Simulation summary

| formula | space group | method | remark | bulk elastic modulus [GPa] |
|---|---|---|---|---|
| BaSrAg2Ga6 | Amm2 | HSE06 | - | 51 |
| TiRuNiAl | F-43m | r2SCAN | - | 203 |
| Zr2Si3 | Fdd2 | PBEsol | - | 142 |
| MoNiCu | P-6m2, hexagonal | EAM (force field) | - | 126 |
| Zr2AlN | R-3m | r2SCAN | - | 145 |
| KNa2As | R3m | PET-MAD-S 1.6 (machine-learned potential) | - | 15 |
| ordered NaAl0.5Ga0.5Se2 | I-42m, tetragonal | SevenNet-l3i5 (machine-learned potential) | - | 26 |
| Pt3AuAl8 | Pm-3m, cubic | HSE06 | - | 132 |
| Y3AuZn2 | P-3m1, trigonal | PBEsol | - | 77 |
| BeCd2ZnTe4 | R3m, rhombohedral | PBEsol | - | 46 |
| Nb2Pt | I4/mcm, tetragonal | PET-MAD-S 1.6 (machine-learned potential) | - | 220 |
| Cs2AsOF5 | I4mm, tetragonal | PBEsol | - | 17 |
| Ta2Ru3Al | Cmmm, orthorhombic | SevenNet-l3i5 (machine-learned potential) | doubtful: it relaxed to a cell whose proportions differ from the given one's by over 8% | 263 |
| NaLi2Ce3S6 | C2/m | PET-OMat-S (machine-learned potential) | - | 35 |
| TiRu2RhAl2 | Cmmm, orthorhombic | PET-OMAD-S (machine-learned potential) | - | 202 |
| NbW4VC6 | P-6m2, hexagonal | PET-OMat-S (machine-learned potential) | - | 342 |